ordered MgSi0.5Ge0.5PAs (#1), ordered P1 structure with 58% unlike-atom pairs
functional: PET-OMat-S+D3(BJ) (machine-learned potential)
shear modulus (Hill average): 27.03 GPa
Young's modulus (Hill average): 71.18 GPa
highest zone-centre vibration of the computed cell: 462.4 cm⁻¹
energy relative to the C2 order with 67% unlike pairs: -0.197 meV/atom
Poisson's ratio (Hill average): 0.317
longitudinal speed of sound in a polycrystal: 5.487 km/s

Cs2KHfOF5 (I4mm)
functional: PBEsol
shear modulus (Hill average): 17.72 GPa
Young's modulus (Hill average): 45.54 GPa
elastic constant C11: 56.33 GPa
elastic constant C12: 33.01 GPa
elastic constant C13: 18.37 GPa

BaTiV2O8 (P-3m1)
functional: r²SCAN
shear modulus (Hill average): 35.61 GPa
Young's modulus (Hill average): 92.80 GPa
elastic constant C11: 156.2 GPa
elastic constant C12: 83.08 GPa
elastic constant C13: 40.28 GPa

Ta2NbSiC4 (P3m1)
functional: PET-OMAD-S (machine-learned potential)
shear modulus (Hill average): 72.94 GPa
Young's modulus (Hill average): 196.1 GPa
elastic constant C11: 317.9 GPa
elastic constant C12: 144.2 GPa
elastic constant C13: 148.5 GPa
elastic constant C33: 373.7 GPa

ordered CdS0.25Se0.25Te0.5 (#121)
functional: Stillinger-Weber (force field)
shear modulus (Hill average): 25.47 GPa
Young's modulus (Hill average): 64.98 GPa
elastic constant C11: 74.86 GPa
elastic constant C12: 32.50 GPa
elastic constant C13: 35.71 GPa
elastic constant C33: 77.46 GPa

ZrPdPb (#216), fixed TiPdPb cell
functional: MACE-MPA-0 (machine-learned potential)
shear modulus (Hill average): 40.13 GPa
Young's modulus (Hill average): 110.6 GPa
elastic constant C11: 192.4 GPa
elastic constant C12: 131.3 GPa
elastic constant C44: 48.18 GPa
Poisson's ratio (Hill average): 0.378

Fe3NiN4 (#215)
functional: PET-OMat-S (machine-learned potential)
shear modulus (Hill average): 50.51 GPa
Young's modulus (Hill average): 142.3 GPa
elastic constant C11: 311.6 GPa
elastic constant C12: 234.0 GPa
elastic constant C44: 60.22 GPa
Poisson's ratio (Hill average): 0.409

Ta7Mo (#12)
functional: PET-OMat-S (machine-learned potential)
shear modulus (Hill average): 41.65 GPa
Young's modulus (Hill average): 116.5 GPa
Poisson's ratio (Hill average): 0.399
longitudinal speed of sound in a polycrystal: 3.968 km/s
transverse speed of sound in a polycrystal: 1.625 km/s
elastic Debye temperature: 209.2 K

Ga3Al3P4Sb2 (P3m1)
functional: r²SCAN
shear modulus (Hill average): 44.17 GPa
Young's modulus (Hill average): 110.0 GPa
elastic constant C11: 135.4 GPa
elastic constant C12: 40.56 GPa
elastic constant C13: 35.18 GPa

Hf2Co3NiSi4 (#115)
functional: PBEsol
shear modulus (Hill average): 104.0 GPa
Young's modulus (Hill average): 265.3 GPa
elastic constant C11: 300.8 GPa
elastic constant C12: 123.4 GPa
elastic constant C13: 147.5 GPa
elastic constant C33: 340.7 GPa

Hf2FeSi (#38)
functional: MACE-MPA-0 (machine-learned potential)
shear modulus (Hill average): 64.72 GPa
Young's modulus (Hill average): 168.4 GPa
energy relative to the Cmcm structure: -13.54 meV/atom
Poisson's ratio (Hill average): 0.301
longitudinal speed of sound in a polycrystal: 4.548 km/s
transverse speed of sound in a polycrystal: 2.425 km/s

BaOsF6 (#166)
functional: PBEsol
shear modulus (Hill average): 12.32 GPa
Young's modulus (Hill average): 34.41 GPa
elastic constant C11: 77.34 GPa
elastic constant C12: 45.31 GPa
elastic constant C13: 38.41 GPa
elastic constant C33: 97.73 GPa

RbLaSe2 (#166)
functional: PET-OMAD-S (machine-learned potential)
shear modulus (Hill average): 17.28 GPa
Young's modulus (Hill average): 44.31 GPa
elastic constant C11: 57.59 GPa
elastic constant C12: 23.06 GPa
elastic constant C13: 20.89 GPa
elastic constant C33: 60.25 GPa

FeRh6Pd (#25)
functional: MACE-MPA-0 (machine-learned potential)
remark: not the ground state
shear modulus (Hill average): 94.89 GPa
Young's modulus (Hill average): 249.4 GPa
Poisson's ratio (Hill average): 0.314
longitudinal speed of sound in a polycrystal: 5.527 km/s
transverse speed of sound in a polycrystal: 2.878 km/s
elastic Debye temperature: 396.6 K

ScMnNi4 (#216)
functional: SevenNet-0 (machine-learned potential)
shear modulus (Hill average): 47.14 GPa
Young's modulus (Hill average): 128.6 GPa
elastic constant C11: 197.1 GPa
elastic constant C12: 138.2 GPa
elastic constant C44: 64.66 GPa
Poisson's ratio (Hill average): 0.364

Cu3IrGa8 (#221)
functional: PET-OMat-S (machine-learned potential)
shear modulus (Hill average): 18.01 GPa
Young's modulus (Hill average): 50.22 GPa
elastic constant C11: 96.85 GPa
elastic constant C12: 69.91 GPa
elastic constant C44: 21.89 GPa
Poisson's ratio (Hill average): 0.394